Calculated properties

trigonal SrCaSi4(11-20) slab (P-3m1), 7.8 Å slab by HSE06 → computed band gap 0.0 eV
orthorhombic Ti2TaSi6(001) slab (C222), 13.1 Å slab by r²SCAN+SOC → computed band gap 0.0 eV